diamond cubic Si, Zn_Si–Fe_i center, charge 0, spin 2, about Cs symmetry, nucleus: Fe with 1 Zn at 2.41 Å and 9 Si at 2.48 to 2.91 Å, part of the defect and with the most spin by PBEsol on HSE06 geometries => net spin on the atom (in its Voronoi cell) 2.438 electrons
4H-SiC [P63mc], F on C's site next to N on C's site, 4H polytype, charge -1, spin 1/2, on the hexagonal site of C and the quasi-cubic site of C, about C1 symmetry, nucleus: C with 4 Si at 1.85 to 1.88 Å, 1.88 Å from the atom with the most spin by r²SCAN on HSE06 geometries => net spin on the atom (in its Voronoi cell) 0.043 electrons
m-HfO2, C_O–H_i center, charge 0, spin 1/2, on the O site with 3 Hf at a mean 2.08 Å, about C1 symmetry, nucleus: Hf with 6 O at 2.03 to 2.27 Å and 1 C at 2.30 Å, 2.3 Å from the atom with the most spin by r²SCAN on HSE06 geometries (remark: this charge is never the stable one) => net spin on the atom (in its Voronoi cell) 0.040 electrons
low quartz (SiO2), Au_Si, charge -2, spin 1/2, about C1 symmetry, nucleus: Au with 4 O at 1.97 to 2.38 Å, part of the defect and with the most spin by PBEsol on HSE06 geometries => net spin on the atom (in its Voronoi cell) 0.526 electrons